We ran r2SCAN meta-GGA on neutral Va_Al in tetragonal Ni-Pd-Al compound Ni5PdAl2 in P4/mmm and found that its vacancy-induced change in total magnetic moment is 1.59 μ_B.
We ran r2SCAN meta-GGA on a (1 1 0) slab of chalcopyrite zinc silicon arsenide and found that its E_vac − E_VBM is 5.38 eV.
When Cu(BF4)F2 in P21/c is calculated with r2SCAN+rVV10, the mass per unit volume is 3.66 g/cc, the decomposition energy ΔE_d (compound minus competing phases) is 27 meV atom⁻¹ and the E_coh is 4.30 eV atom⁻¹.
We ran r2SCAN meta-GGA on triclinic NbGa24B7N32 in P1 and found that its shear modulus is 105 GPa and its modulus of elasticity is 266 GPa.
We ran r2SCAN meta-GGA on monoclinic CaMgO4 in C2 and found that its mass per unit volume is 3.28 g/cc, its decomposition energy ΔE_d (compound minus competing phases) is 183 meV atom⁻¹ and its E_coh is 4.42 eV atom⁻¹.
We ran r2SCAN meta-GGA on monoclinic GaNdGe2O7 in P2_1/c (remark: 4f levels left out) and found that its theoretical E_gap is 3.79 eV.
In the lab, BaTiO3 (P4mm) shows a band gap of 3.1 eV (bulk). When triclinic BTO in P-1 is calculated with HSE06 hybrid DFT, the theoretical E_gap is 5.84 eV.
When a (0 2 3) slab of monoclinic Ga7BN8 in Cm is calculated with r2SCAN meta-GGA, the E_surf is 1.70 J m-2.